First-principles data

reaction 2 NH2* → NH3* + NH* on Mo/N-terminated β-Mo2N(001); harmonic transition-state theory on r2SCAN+rVV10//rev-vdW-DF2 (remark: the same calculation in rev-vdW-DF2 missed its lab check on barriers; the barrier may be too low, as DFT didn't follow the whole path); log10 of the forward rate constant in site⁻¹ s⁻¹ at 200 °C and unit coverages: 6.6; log10 of the forward rate constant in site⁻¹ s⁻¹ at 300 °C and unit coverages: 7.7; log10 of the forward rate constant in site⁻¹ s⁻¹ at 400 °C and unit coverages: 8.5
2H-molybdenum disulfide, point defect Sr_Mo; r2SCAN+rVV10 with HSE06 band edges (remark: a lower state may be missing); E_ZPL (hole capture, initial charge -2): 0.94 eV; reorganization energy for hole capture by the q = -2 defect: 0.06 eV; FWHM at room temperature of the luminescence from hole capture by a centre of charge -2: 0.13 eV
amorphous In-Ga-Zn-O (In:Ga:Zn = 1:3:2), O atom (bonded to 1 In and 2 Ga; 3.82 Å from the defect) at interstitial H (charge +1; as a hydroxyl; nearest metals Ga at 2.4 Å, Ga at 2.5 Å, Ga at 2.5 Å, Ga at 2.7 Å and In at 3.2 Å); LAK on r2SCAN geometries (remark: such values missed their lab check; a learned potential made the glass); electric quadrupole coupling constant C_Q of the O-17 nucleus: 4.66 MHz
isolated Ru adatom at the B-type step of Ru(0001), triangular microfacet, with every third step-edge site occupied by Zn; DFT (PBEsol) (remark: functionals disagree on its spin; the added element's arrangement is assumed); ΔE(terrace → step foot): -0.606 eV